{"formula": "NbO(PO4)", "sg": "Imm2", "xc": "DFT (r2SCAN)", "energy released on reaction with ice [eV per molecule]": 0.00}
{"formula": "BeTiO3", "sg": "R-3c", "xc": "DFT (r2SCAN)", "remark": "the crystal is unstable", "energy released on reaction with ice [eV per molecule]": 0.75}